{"formula": "copper–lanthanum neutral-atom pair in isolation", "case": "lowest electronic state found, head-on collision, vs. center-of-mass energy", "xc": "scalar-relativistic r2SCAN", "remark": "not checked against measurements", "classical turning point at 300 eV [Å]": 0.868, "classical turning point at 1000 eV [Å]": 0.641, "classical turning point at 3000 eV [Å]": 0.459}